{"compound": "oxygen adsorbed on a single atomic layer of ruthenium on platinum (111) after a dose of 1 langmuir of O2 at 600 kelvin", "method": "PET-MAD (a learned potential)", "differential O adsorption energy at the final coverage [eV]": -4.16, "integral adsorption energy per O atom [eV]": -4.19}